DFT results

According to PBEsol, Nb6IrSn (space group Pm-3) has a bulk modulus of 203 GPa.
At the HSE12 level, Pt5Cd (space group P4/mmm) shows a calculated electronic band gap of 0.00 eV.
At the HSE06 level, Ti3Mo (space group P4/nmm) (remark: doubtful: the cell is unstable against strain in DFT) shows an elastic stiffness coefficient c11 of 226.1 GPa, an elastic stiffness coefficient c12 of 75.29 GPa, an elastic stiffness coefficient c13 of 94.79 GPa, an elastic stiffness coefficient c33 of 152.0 GPa and an elastic stiffness coefficient c44 of -138.7 GPa.
According to TASK, Ag3NbO4 (space group Imm2) (on the lattice of In3NbO4) has a calculated electronic band gap of 1.09 eV.